DFT results

Task: estimate the MACE-MPA-0 (machine-learned potential) result for ZrRu2Ge2 (space group I4/mmm).
Answer: single-crystal elastic constant C44 18.03 GPa, νH 0.391, isotropic aggregate VP 4.953 km s⁻¹, polycrystalline shear wave velocity 2.092 km s⁻¹ and θD^el 273.4 K

Q: What does PET-MAD-S 1.6 (machine-learned potential) give for Al4Cu2Ag (space group No. 107)?
A: The single-crystal elastic constant C44 is 13.54 GPa, the νH is 0.373, the isotropic aggregate VP is 4.904 km s⁻¹, the polycrystalline shear wave velocity is 2.206 km s⁻¹ and the θD^el is 302.7 K.

Q: What does PET-MAD-S 1.6 (machine-learned potential) give for ZnCd4SSe4 (space group No. 160)?
A: The single-crystal elastic constant C44 is 15.04 GPa, the νH is 0.350, the isotropic aggregate VP is 3.760 km s⁻¹, the polycrystalline shear wave velocity is 1.805 km s⁻¹ and the θD^el is 201.7 K.

Q: What does DFT (r2SCAN) give for ZnCd3Se4 (space group No. 121)?
A: The single-crystal elastic constant C44 is 26.19 GPa, the νH is 0.351, the isotropic aggregate VP is 3.805 km s⁻¹, the polycrystalline shear wave velocity is 1.823 km s⁻¹ and the θD^el is 203.2 K.

Q: What does PET-OMat-S (machine-learned potential) give for AlCo2Mo (space group No. 123)?
A: The single-crystal elastic constant C44 is 160.6 GPa, the νH is 0.255, the isotropic aggregate VP is 6.719 km s⁻¹, the polycrystalline shear wave velocity is 3.855 km s⁻¹ and the θD^el is 553.2 K.

Task: estimate the PET-MAD-S 1.6 (machine-learned potential) result for AlCuBaSi2 (space group No. 119).
Answer: single-crystal elastic constant C44 63.59 GPa, νH 0.237, isotropic aggregate VP 5.253 km s⁻¹, polycrystalline shear wave velocity 3.085 km s⁻¹ and θD^el 376.3 K

Task: estimate the PET-OMat-S (machine-learned potential) result for Ca2Mg3Ir (space group P63/mmc).
Answer: single-crystal elastic constant C44 26.99 GPa, νH 0.306, isotropic aggregate VP 4.173 km s⁻¹, polycrystalline shear wave velocity 2.204 km s⁻¹ and θD^el 255.9 K

Q: What does DFT-PBEsol give for Ru5NbSi4 (space group No. 123)?
A: The single-crystal elastic constant C44 is 75.24 GPa, the νH is 0.332, the isotropic aggregate VP is 6.683 km s⁻¹, the polycrystalline shear wave velocity is 3.355 km s⁻¹ and the θD^el is 477.3 K.

Q: What does MACE-MPA-0 (machine-learned potential) give for Zr3RhCu2Al3 (space group P-62m)?
A: The single-crystal elastic constant C44 is 73.11 GPa, the νH is 0.297, the isotropic aggregate VP is 5.409 km s⁻¹, the polycrystalline shear wave velocity is 2.906 km s⁻¹ and the θD^el is 374.4 K.

Q: What does SevenNet-l3i5 (machine-learned potential) give for Ni2BaSi (space group No. 194)?
A: The single-crystal elastic constant C44 is 12.25 GPa, the νH is 0.338, the isotropic aggregate VP is 4.316 km s⁻¹, the polycrystalline shear wave velocity is 2.135 km s⁻¹ and the θD^el is 262.3 K.

Q: What does PET-OMat-S (machine-learned potential) give for RuCo5Cu2 (space group P-6m2)?
A: The single-crystal elastic constant C44 is 64.82 GPa and the νH is 0.316.

Task: estimate the PET-OMat-S (machine-learned potential) result for ZnIr3Sc2 (space group No. 164).
Answer: single-crystal elastic constant C44 44.92 GPa, νH 0.351, isotropic aggregate VP 4.321 km s⁻¹, polycrystalline shear wave velocity 2.069 km s⁻¹ and θD^el 275.7 K

Task: estimate the MACE-MPA-0 (machine-learned potential) result for Ga3MgCa (space group No. 119).
Answer: single-crystal elastic constant C44 27.21 GPa, νH 0.251, isotropic aggregate VP 4.214 km s⁻¹, polycrystalline shear wave velocity 2.431 km s⁻¹ and θD^el 289.6 K

Task: estimate the PET-OMAD-S (machine-learned potential) result for Ca3GeN3 (space group No. 148).
Answer: single-crystal elastic constant C44 103.0 GPa, νH 0.176, isotropic aggregate VP 7.388 km s⁻¹, polycrystalline shear wave velocity 4.633 km s⁻¹ and θD^el 605.8 K

Q: What does MACE-MPA-0 (machine-learned potential) give for VTiGe (space group No. 129)?
A: The single-crystal elastic constant C44 is 81.67 GPa and the νH is 0.296.

Task: estimate the MACE-MPA-0 (machine-learned potential) result for Ru3Ta5 (space group No. 123) (remark: doubtful: the cell is unstable against strain in DFT).
Answer: single-crystal elastic constant C44 85.22 GPa, νH 0.386, isotropic aggregate VP 4.752 km s⁻¹, polycrystalline shear wave velocity 2.045 km s⁻¹ and θD^el 270.6 K

Q: What does MACE-MPA-0 (machine-learned potential) give for Lu4SrBa2O9 (space group No. 146)?
A: The single-crystal elastic constant C44 is 43.97 GPa, the maximum zone-centre phonon frequency ω_max of the modelled cell is 656.9 cm⁻¹, the alloy formation enthalpy from the R3 parent compounds Ba3Lu4O9 and Sr3Lu4O9 is -8.487 meV/atom, the νH is 0.285, the isotropic aggregate VP is 4.908 km s⁻¹ and the polycrystalline shear wave velocity is 2.690 km s⁻¹.

Task: estimate the PET-OMAD-S (machine-learned potential) result for ZnAuHf4C2 (space group No. 187).
Answer: single-crystal elastic constant C44 54.97 GPa, νH 0.295, isotropic aggregate VP 4.170 km s⁻¹, polycrystalline shear wave velocity 2.248 km s⁻¹ and θD^el 296.9 K

Q: What does PET-MAD-S 1.6 (machine-learned potential) give for Sr3BaSi8 (space group No. 164)?
A: The single-crystal elastic constant C44 is 46.54 GPa, the maximum zone-centre phonon frequency ω_max of the modelled cell is 408.9 cm⁻¹, the alloy formation enthalpy from the P-3m1 parent compounds BaSi2 and SrSi2 is 3.310 meV/atom, the νH is 0.247, the isotropic aggregate VP is 5.138 km s⁻¹ and the polycrystalline shear wave velocity is 2.976 km s⁻¹.

Task: estimate the PET-OMat-S (machine-learned potential) result for PtCaGe (space group No. 189).
Answer: single-crystal elastic constant C44 41.76 GPa, νH 0.330, isotropic aggregate VP 3.879 km s⁻¹, polycrystalline shear wave velocity 1.955 km s⁻¹ and θD^el 240.3 K

Task: estimate the SevenNet-0+D3(BJ) (machine-learned potential) result for Zn3Ba4F14 (space group No. 189).
Answer: single-crystal elastic constant C44 24.62 GPa, maximum zone-centre phonon frequency ω_max of the modelled cell 442.0 cm⁻¹, νH 0.334, isotropic aggregate VP 4.325 km s⁻¹, polycrystalline shear wave velocity 2.159 km s⁻¹ and θD^el 286.9 K

Q: What does DFT (r2SCAN) give for PdCs2H4 (space group No. 136)?
A: The single-crystal elastic constant C44 is 3.98 GPa, the νH is 0.327, the isotropic aggregate VP is 2.303 km s⁻¹, the polycrystalline shear wave velocity is 1.168 km s⁻¹ and the θD^el is 134.2 K.

Task: estimate the MACE-MPA-0 (machine-learned potential) result for Hg3CdSe2Te2 (space group No. 160).
Answer: single-crystal elastic constant C44 11.91 GPa, νH 0.336, isotropic aggregate VP 2.846 km s⁻¹, polycrystalline shear wave velocity 1.416 km s⁻¹ and θD^el 146.2 K

Task: estimate the SevenNet-l3i5 (machine-learned potential) result for TlScGeBr6 (space group No. 149).
Answer: single-crystal elastic constant C44 4.90 GPa, νH 0.339, isotropic aggregate VP 2.162 km s⁻¹, polycrystalline shear wave velocity 1.066 km s⁻¹ and θD^el 107.5 K